NiTeF₂ (R3̄m, No. 166); r2SCAN+U+rVV10; colour CIELAB (L*): 71; colour CIELAB (a*): 19; colour CIELAB (b*): -12; colour CIELAB (C*): 22
cubic Laves phase HfMo₂; r2SCAN; colour CIELAB (L*): 84; colour CIELAB (a*): -2; colour CIELAB (b*): 1; colour CIELAB (C*): 2
Mg₈IrPt₂ (C2/m, No. 12); r2SCAN; colour CIELAB (L*): 83; colour CIELAB (a*): 4; colour CIELAB (b*): 5; colour CIELAB (C*): 6
BaAu₂Zn₂ (P4/nmm, No. 129); r2SCAN; colour CIELAB (L*): 82; colour CIELAB (a*): 3; colour CIELAB (b*): -6; colour CIELAB (C*): 7
ScSn₃ (Cmcm, No. 63); r2SCAN; colour CIELAB (L*): 85; colour CIELAB (a*): 2; colour CIELAB (b*): 3; colour CIELAB (C*): 4
Rh₄Zn₃Ge (R3̄m, No. 166); r2SCAN; colour CIELAB (L*): 76; colour CIELAB (a*): -2; colour CIELAB (b*): 0.00; colour CIELAB (C*): 2
Y₃Ir₂AuIn₃ (P6̄2m, No. 189); r2SCAN; colour CIELAB (L*): 77; colour CIELAB (a*): 0.00; colour CIELAB (b*): 0.00; colour CIELAB (C*): 0.00
MgAgGa₂ (C2/c, No. 15); r2SCAN; colour CIELAB (L*): 90; colour CIELAB (a*): 1; colour CIELAB (b*): 0.00; colour CIELAB (C*): 1
V4SnGeC2 (P-6m2); r2SCAN; colour CIELAB (L*): 76; colour CIELAB (a*): 0.00; colour CIELAB (b*): 5; colour CIELAB (C*): 5
CaLaIrGe₂ (C2/m, No. 12); r2SCAN; colour CIELAB (L*): 73; colour CIELAB (a*): -1; colour CIELAB (b*): 1; colour CIELAB (C*): 1
YAg4 (I4/m); r2SCAN; colour CIELAB (L*): 83; colour CIELAB (a*): 2; colour CIELAB (b*): 5; colour CIELAB (C*): 6
ScNi₄Ga₂ (Fmmm, No. 69); r2SCAN; colour CIELAB (L*): 74; colour CIELAB (a*): 1; colour CIELAB (b*): 4; colour CIELAB (C*): 4
Ir₃PtGa₄ (P4/mmm, No. 123); r2SCAN; colour CIELAB (L*): 76; colour CIELAB (a*): 3; colour CIELAB (b*): 8; colour CIELAB (C*): 9
SrIrSb₂ (Immm, No. 71); r2SCAN+rVV10; colour CIELAB (L*): 71; colour CIELAB (a*): 0.00; colour CIELAB (b*): 0.00; colour CIELAB (C*): 1
Y₄Sb₂AsTe (P2/m, No. 10); r2SCAN+rVV10; colour CIELAB (L*): 66; colour CIELAB (a*): -1; colour CIELAB (b*): 0.00; colour CIELAB (C*): 1
K3Na4Hg4 (Immm); r2SCAN; colour CIELAB (L*): 90; colour CIELAB (a*): 0.00; colour CIELAB (b*): -2; colour CIELAB (C*): 2
Ba₂In₂Ge (C2/m, No. 12); r2SCAN; colour CIELAB (L*): 72; colour CIELAB (a*): 0.00; colour CIELAB (b*): 1; colour CIELAB (C*): 1
La₃Mg₂Zn (Cmmm, No. 65); r2SCAN; colour CIELAB (L*): 82; colour CIELAB (a*): -1; colour CIELAB (b*): 1; colour CIELAB (C*): 2
Ba₂Pt₆SiP (R3̄m, No. 166); r2SCAN; colour CIELAB (L*): 75; colour CIELAB (a*): 0.00; colour CIELAB (b*): 1; colour CIELAB (C*): 1
Ni5CuSi3 (P63/mcm); r2SCAN; colour CIELAB (L*): 72; colour CIELAB (a*): 0.00; colour CIELAB (b*): 4; colour CIELAB (C*): 4
Ta₆NiRu₅ (Immm, No. 71); r2SCAN; colour CIELAB (L*): 78; colour CIELAB (a*): 1; colour CIELAB (b*): -3; colour CIELAB (C*): 3
MgNi₂Ga₂ (P4/mbm, No. 127); r2SCAN; colour CIELAB (L*): 80; colour CIELAB (a*): -3; colour CIELAB (b*): 12; colour CIELAB (C*): 12
YCu₉In₂ (R3̄m, No. 166); r2SCAN; colour CIELAB (L*): 84; colour CIELAB (a*): 1; colour CIELAB (b*): 3; colour CIELAB (C*): 3
VFeCo2 (P4/mmm); r2SCAN; colour CIELAB (L*): 84; colour CIELAB (a*): -2; colour CIELAB (b*): 5; colour CIELAB (C*): 5